Si(100) 2×1 with both atoms of every dimer bearing one F, etch step (*Ge)2(*GeF)SiF + HF(g) → (*Ge)2SiF2 + *GeHF (HF breaking the Si-Ge dimer bond; Ge in place of three of the site's Si neighbours), surface area of 1.18 nm² per cell by r²SCAN+rVV10 (remark: not checked against measurements) → ΔE$_{ads}$ before reaction (negative if bound) -0.49 eV, reaction energy from the separated reactants to the product -1.69 eV